First-principles data

| compound | symmetry | theory | net spin moment [μ_B/atom] |
|---|---|---|---|
| CdIn2CrCl6 | I4/m | r2SCAN+U+rVV10 | 0.40 |